Calculated properties

| formula | space group | theory | ΔEf [eV per atom] |
|---|---|---|---|
| trigonal In₂GaAlN₄ | P3m1 | PBE | -0.29 |